[HSE06] ZnGaInO₄ in P2/m, Os at the Ga position, Ga and Zn ordered in rows, charge +2, spin 1/2, about Cs symmetry, nucleus: O with 1 Os at 1.98 Å and 3 In at 2.25 to 2.28 Å, 1.98 Å from the atom with the most spin: principal ¹⁷O hyperfine value (smallest in size) = 5.54 MHz, principal ¹⁷O hyperfine value (middle in size) = 7.63 MHz, principal ¹⁷O hyperfine value (largest in size) = -22.5 MHz, core-polarization part of the isotropic ¹⁷O hyperfine coupling = 6.72 MHz
[HSE06] alpha-quartz SiO2 in P3221, Cr on Si's site, charge +1, spin 1/2, about C2 symmetry, nucleus: O with 1 Si at 1.67 Å and 1 Cr at 1.68 Å, 1.68 Å from the atom with the most spin, mean of 2 alike: principal ¹⁷O hyperfine value (smallest in size) = 6.86 MHz, principal ¹⁷O hyperfine value (middle in size) = 16.5 MHz, principal ¹⁷O hyperfine value (largest in size) = -22.2 MHz, core-polarization part of the isotropic ¹⁷O hyperfine coupling = 2.33 MHz
[HSE06] A-type La₂O₃, O monovacancy, charge +1, spin 1/2, on the O site with 6 La at a mean 2.73 Å, about D3d symmetry, nucleus: O with 4 La at 2.30 to 2.45 Å, 2.3 Å from the atom with the most spin, mean of 6 alike: principal ¹⁷O hyperfine value (smallest in size) = -3.56 MHz, principal ¹⁷O hyperfine value (middle in size) = -3.61 MHz, principal ¹⁷O hyperfine value (largest in size) = -5.50 MHz, core-polarization part of the isotropic ¹⁷O hyperfine coupling = 0.39 MHz
[HSE06] monoclinic HfO₂ in P2₁/c, Ru at the Hf position, charge +1, spin 3/2, about C1 symmetry, nucleus: O with 1 Ru at 1.92 Å and 2 Hf at 2.21 to 2.23 Å, 1.92 Å from the atom with the most spin: principal ¹⁷O hyperfine value (smallest in size) = -4.58 MHz, principal ¹⁷O hyperfine value (middle in size) = 7.59 MHz, principal ¹⁷O hyperfine value (largest in size) = -18.7 MHz, core-polarization part of the isotropic ¹⁷O hyperfine coupling = 8.69 MHz
[HSE06] wurtzite ZnO in P63mc, N on O's site, charge 0, spin 1/2, about Cs symmetry, nucleus: O with 4 Zn at 1.97 to 1.99 Å, 3.21 Å from the atom with the most spin, mean of 4 alike (remark: its structure isn't quite that of the measured centre): principal ¹⁷O hyperfine value (smallest in size) = -0.04 MHz, principal ¹⁷O hyperfine value (middle in size) = 0.14 MHz, principal ¹⁷O hyperfine value (largest in size) = -7.68 MHz, core-polarization part of the isotropic ¹⁷O hyperfine coupling = 1.98 MHz
[HSE06] rutile GeO2 in P42/mnm, vacancy of Ge, charge -3, spin 1/2, about C1 symmetry, nucleus: O with 3 Ge at 1.87 to 1.91 Å, 2.67 Å from the atom with the most spin: principal ¹⁷O hyperfine value (smallest in size) = 0.09 MHz, principal ¹⁷O hyperfine value (middle in size) = -0.17 MHz, principal ¹⁷O hyperfine value (largest in size) = -10.2 MHz, core-polarization part of the isotropic ¹⁷O hyperfine coupling = 2.39 MHz
[HSE06] α-Al₂O₃ in R3̄c, Sb at the Al position, charge +1, spin 1/2, about C3 symmetry, nucleus: O with 4 Al at 1.84 to 2.00 Å, 4.2 Å from the atom with the most spin, mean of 3 alike (remark: this charge is never the stable one): principal ¹⁷O hyperfine value (smallest in size) = -4.81 MHz, principal ¹⁷O hyperfine value (middle in size) = -4.87 MHz, principal ¹⁷O hyperfine value (largest in size) = -8.52 MHz, core-polarization part of the isotropic ¹⁷O hyperfine coupling = 0.81 MHz
[HSE06] beta-Ga₂O₃ in C2/m, Cr at the Ga position, charge 0, spin 3/2, on the Ga site with 6 O at a mean 2.00 Å, about Cs symmetry, nucleus: O with 2 Ga at 1.83 Å and 1 Cr at 1.96 Å, 1.96 Å from the atom with the most spin: principal ¹⁷O hyperfine value (smallest in size) = 1.39 MHz, principal ¹⁷O hyperfine value (middle in size) = 4.14 MHz, principal ¹⁷O hyperfine value (largest in size) = 5.60 MHz, core-polarization part of the isotropic ¹⁷O hyperfine coupling = 0.53 MHz
[HSE06] HfSiO4 in I41/amd, B on Si's site, charge 0, spin 1/2, about Cs symmetry, nucleus: O with 1 B at 1.63 Å and 2 Hf at 2.30 to 2.37 Å, with the most spin: principal ¹⁷O hyperfine value (smallest in size) = 73.9 MHz, principal ¹⁷O hyperfine value (middle in size) = 74.4 MHz, principal ¹⁷O hyperfine value (largest in size) = -309 MHz, core-polarization part of the isotropic ¹⁷O hyperfine coupling = 109 MHz
[HSE06] MgO, C at the O position, charge 0, spin 1, about D3d symmetry, nucleus: O with 6 Mg at 2.10 Å, 5.95 Å from the atom with the most spin, mean of 6 alike: principal ¹⁷O hyperfine value (smallest in size) = -0.07 MHz, principal ¹⁷O hyperfine value (middle in size) = -0.10 MHz, principal ¹⁷O hyperfine value (largest in size) = -0.56 MHz, core-polarization part of the isotropic ¹⁷O hyperfine coupling = 0.09 MHz
[HSE06] bixbyite In₂O₃, F–H defect pair (Fᵢ–Hᵢ), charge +1, spin 1/2, about C1 symmetry, nucleus: O with 4 In at 2.22 to 2.27 Å and 1 O at 2.45 Å, with the most spin (remark: the defect's images may have set the spin's place): principal ¹⁷O hyperfine value (smallest in size) = 41.0 MHz, principal ¹⁷O hyperfine value (middle in size) = 41.6 MHz, principal ¹⁷O hyperfine value (largest in size) = -174 MHz, core-polarization part of the isotropic ¹⁷O hyperfine coupling = 63.0 MHz
[HSE06] ZrHfO₄ in Pc, Si at the Hf position, polar orthorhombic phase, Hf and Zr in alternate (001) planes, charge +1, spin 1/2, about C1 symmetry, nucleus: O with 1 Hf at 2.04 Å, 1 Zr at 2.14 Å and 1 O at 2.31 Å, with the most spin: principal ¹⁷O hyperfine value (smallest in size) = 66.2 MHz, principal ¹⁷O hyperfine value (middle in size) = 68.2 MHz, principal ¹⁷O hyperfine value (largest in size) = -265 MHz, core-polarization part of the isotropic ¹⁷O hyperfine coupling = 95.5 MHz
[HSE06] monoclinic ZrO2 in P21/c, As on O's site, charge 0, spin 1/2, on the O site with 3 Zr at a mean 2.09 Å, about C1 symmetry, nucleus: O with 4 Zr at 2.14 to 2.36 Å, 3.02 Å from the atom with the most spin (remark: this charge is never the stable one): principal ¹⁷O hyperfine value (smallest in size) = -11.5 MHz, principal ¹⁷O hyperfine value (middle in size) = -11.7 MHz, principal ¹⁷O hyperfine value (largest in size) = -21.2 MHz, core-polarization part of the isotropic ¹⁷O hyperfine coupling = 2.37 MHz
[HSE06] rutile TiO₂ in P4₂/mnm, W at the Ti position, charge +1, spin 1/2, about D2h symmetry, nucleus: O with 3 Ti at 1.94 to 1.97 Å, 4.62 Å from the atom with the most spin, mean of 4 alike: principal ¹⁷O hyperfine value (smallest in size) = 0.00 MHz, principal ¹⁷O hyperfine value (middle in size) = -0.13 MHz, principal ¹⁷O hyperfine value (largest in size) = -1.34 MHz, core-polarization part of the isotropic ¹⁷O hyperfine coupling = 0.04 MHz
[HSE06] sinoite (Si₂N₂O), Zn at the Si position, charge 0, spin 1, about C1 symmetry, nucleus: O with 2 Si at 1.61 to 1.64 Å, 2.66 Å from the atom with the most spin: principal ¹⁷O hyperfine value (smallest in size) = -3.23 MHz, principal ¹⁷O hyperfine value (middle in size) = -3.35 MHz, principal ¹⁷O hyperfine value (largest in size) = -8.82 MHz, core-polarization part of the isotropic ¹⁷O hyperfine coupling = 1.33 MHz